DFT results

Pb0.5Ba0.5TiO3–SrTi0.5Zr0.5O3 heterointerface, (001) orientation, at the in-plane lattice constant of SrTi0.5Zr0.5O3
functional: a dielectric-dependent hybrid + spin-orbit coupling
remark: this method failed a lab check: barrier for electrons
band offset CBM(SrZr0.5Ti0.5O3) − CBM(Ba0.5Pb0.5TiO3): 0.941 eV

Zn0.1875Cd0.3125Mg0.5S–Ge heterointerface, (110) orientation, at the in-plane lattice constant of Ge
functional: HSE06 + spin-orbit coupling
band offset VBM(Zn0.1875Cd0.3125Mg0.5S) − VBM(Ge): -2.616 eV
calculated Eg(Zn0.1875Cd0.3125Mg0.5S): 3.364 eV
calculated Eg(Ge): 0.716 eV

Ge–MgSe0.3125S0.6875 heterointerface, (110) orientation, at the in-plane lattice constant of Ge
functional: HSE06 + spin-orbit coupling
remark: this method failed a lab check: barrier for electrons
band offset CBM(MgS0.6875Se0.3125) − CBM(Ge): 0.439 eV

Pm-3m LaZn(100) on Fm-3m GeTe(100)
functional: r²SCAN+rVV10 with HSE06 band edges
remark: this method failed a lab check: a barrier's change between two metals on one substrate
electron Schottky barrier: 0.34 eV
hole Schottky barrier: -0.06 eV

As in place of Si at the interface of NiSi(100) on Si(111), 1.3×10¹⁴ per cm²
functional: HSE06
remark: a nearly equal site gives another shift; an idealized interface; the same calculation in r2SCAN failed its lab check
n-type SBH modulation by the interfacial dopant, relative to the undoped contact: -0.07 eV

Pnma ScAlO3(001) on F-43m CuI(110)
functional: r²SCAN+rVV10
work of separation: 0.52 J/m²
smallest cross-interface atomic separation: 1.91 Å
interface dipole potential: -0.09 eV

P42/mnm MgF2(100) on R-3m NaHF2(11-20)
functional: r²SCAN+rVV10 with HSE06 band edges
band offset VBM(MgF2) − VBM(NaHF2): 0.12 eV
band offset CBM(MgF2) − CBM(NaHF2): 0.34 eV

tetragonal ZrO2(001)/cubic GaAs(100) heterostructure
functional: r²SCAN+rVV10 with HSE06 band edges
band offset VBM(ZrO2) − VBM(GaAs): -4.53 eV
band offset CBM(ZrO2) − CBM(GaAs): -0.14 eV

Ge0.0625Si0.9375–Ge heterointerface, (110) orientation, at the in-plane lattice constant of Si0.5Ge0.5
functional: HSE06 + spin-orbit coupling
band offset CBM(Ge) − CBM(Si0.9375Ge0.0625): 0.359 eV
band offset VBM(Si0.9375Ge0.0625) − VBM(Ge): -0.787 eV
calculated Eg(Si0.9375Ge0.0625): 0.977 eV
calculated Eg(Ge): 0.548 eV

crystalline AuPt deposited on amorphous HfO2, with 4.5 O/nm² at the interface
functional: r2SCAN
remark: a learned potential made the glass; this method failed its lab check
effective work function: 6.349 eV

LaZn on Ge(001)
functional: r2SCAN
interface energy per unit area: -1.39 J/m²

hexagonal Co(10-10)/cubic BaSe(100) stack
functional: r²SCAN+rVV10
smallest cross-interface atomic separation: 2.52 Å
interface dipole potential: 2.23 eV

cubic CdSe(110)/chalcopyrite CuAlTe2(110) heterostructure
functional: r²SCAN+rVV10
remark: this method missed its lab check
band offset CBM(CdSe) − CBM(CuAlTe2): -1.79 eV

Ni3Si on Si(110), with segregated Mo
functional: r2SCAN
interface energy per unit area: 0.58 J/m²

AlP0.9375As0.0625–In0.125Al0.3125Ga0.5625P heterointerface, (001) orientation, at the in-plane lattice constant of GaP
functional: HSE06 + spin-orbit coupling
band offset CBM(In0.125Al0.3125Ga0.5625P) − CBM(AlAs0.0625P0.9375): 0.377 eV
band offset VBM(AlAs0.0625P0.9375) − VBM(In0.125Al0.3125Ga0.5625P): -0.427 eV
calculated Eg(AlAs0.0625P0.9375): 2.135 eV
calculated Eg(In0.125Al0.3125Ga0.5625P): 2.085 eV

I-42d CuInSe2(110) on P-4m2 InGaP2(112) [zincblende (110)], fit 2
functional: r²SCAN+rVV10
work of separation: 1.44 J/m²
min. cross-interface atomic distance: 2.21 Å
interface dipole energy: 0.09 eV

cubic Ge(100)/tetragonal AgLaOS(001) stack
functional: r²SCAN+rVV10
smallest cross-interface atomic separation: 2.55 Å
interface dipole potential: 1.11 eV

cubic SrF2(110)/rhombohedral BaTiO3(11-20) stack
functional: r²SCAN+rVV10
work of separation: 0.89 J/m²
smallest cross-interface atomic separation: 2.40 Å
interface dipole potential: -1.40 eV

amorphous Mg0.1Be0.9O on a 4H-SiC substrate
functional: r2SCAN
remark: a learned potential made the glass
insulator density: 2.426 g cm⁻³
ion-clamped dielectric constant of the insulator: 2.646

Pt7Cu on Ge(110)
functional: r2SCAN
interface energy per unit area: -1.39 J/m²

amorphous SiN0.8O0.8 on an In2AsP substrate
functional: r2SCAN
remark: a learned potential made the glass; this method failed its lab check
insulator density: 2.489 g cm⁻³
ion-clamped dielectric constant of the insulator: 2.884

tetragonal AlInP2(112) [zincblende (110)]/cubic BAs(110) stack
functional: r²SCAN+rVV10
work of separation: 1.28 J/m²
smallest cross-interface atomic separation: 1.98 Å
interface dipole potential: -0.06 eV

orthorhombic LaScO3(100)/cubic NiAl(110) stack
functional: r²SCAN+rVV10
remark: this method missed its lab check
static εzz of the film (z along the normal): 27.8

Ni2B on Ga2AsP(110)
functional: r2SCAN
interface energy per unit area: 1.23 J/m²